transition-state theory on optB88-vdW//r2SCAN+rVV10 gives tetrakis(dimethylamido)zirconium adsorbed on a full inhibitor layer of acetylacetone (enol) (bound by Hacac → C5H7O2* + ½ H2; 2.7 per nm²), less one molecule per cell, on clean (111) facet of Cu (1.48 nm² periodic slab, gas held at 10 Pa) (remark: not checked against measurements; the inhibitors move aside, over an unknown barrier; with estimated vibrations) a log10 of the equilibrium fractional coverage by the intact molecule, ignoring reactions (250 °C) of -9.8. DFT-HSE06 predicts that interstitial O near the interface of amorphous HfO2 on amorphous InGaZn4O7 (1.9 Å into the amorphous HfO2 from interface 1, bonded to 2 Hf + 1 O at charge +2, bonded to 4 Hf at charge -2) (remark: one site in one model; this method missed its lab check) has an isotropic O-17 hyperfine coupling of the atom with the most spin (charge state -1) of -46.5 MHz. LAK on r2SCAN geometries gives an In atom (bonded to 6 O at 2.08 to 2.25 Å) in amorphous phase of In-Ga-Zn-O with 2:1:2 cation stoichiometry (non-defective cell, melt-quench realization 2) (remark: such values missed their lab check, which had only other elements; a learned potential made the glass; the sign means little, as η is near 1) a quadrupole coupling C_Q of ¹¹⁵In of 176 MHz. ωB97M-V//PBE0-D3(BJ) predicts that the gas-phase reaction Ru(CO)4 → Ru(CO)3 + CO (remark: this method missed its lab check) has a bond dissociation enthalpy at 298 K of 156.2 kJ/mol, a Gibbs energy of reaction at 298 K and 1 bar of 110 kJ/mol, a Gibbs energy of reaction at 500 K and 1 bar of 77 kJ/mol and a Gibbs energy of reaction at 700 K and 1 bar of 45 kJ/mol. LAK ΔSCF on r2SCAN geometries gives an O atom (neighbours Ga at 1.90 Å (which has 4 O), Ga at 1.92 Å (5 O), In at 2.07 Å (5 O)) in amorphous In-Ga oxide (In:Ga = 1:1) (defect-free, quenched sample 1) (remark: not checked against measurements; a learned potential made the glass) a core-level O 1s binding-energy shift (relative to its element's mean in the defect-free film) of -0.02 eV. rev-vdW-DF2//r2SCAN+rVV10 predicts that InMe3 adsorbed on amorphous Al2O3 with 7.2 OH per nm² (coverage 0.90 per nm², reacted: split into InC2H6 (on O) and CH3 (on Al), 1 In-C bond opened) (remark: not checked against measurements; one small patch, and a learned potential made the glass; the surface is metastable, as it has a lower form; other products may be lower) has a reactive adsorption energy from the gas (negative if exothermic) of -1.13 eV. r2SCAN+rVV10 predicts that a C atom (bonded to 3 H and C) of intact adsorbed acetic acid on aminated m-HfO2(001) with 3.8 bridging NH2/nm² and 3.8 bridging OH/nm² (adsorbed at a surface density of 0.95 × 10¹⁴ per cm²) (remark: the surface is metastable, as it has a lower form; at best metastable, as a reacted form is lower; a bond of the surface opens) has a bond length C-H of 1.09 Å, a bond length C-C of 1.52 Å and a height above the adsorbate-free surface's top heavy atom of 2.0 Å. r2SCAN-D4//ωB97X-D3(BJ) predicts that the gas-phase dissociative electron attachment e⁻ + Hacnac → CH3NHC(CH2)CHC(O)CH3 + H⁻ (parent molecule: 4-methylamino-3-penten-2-one) (remark: not checked against measurements) has a thermochemical threshold energy at 0 K of 2.99 eV.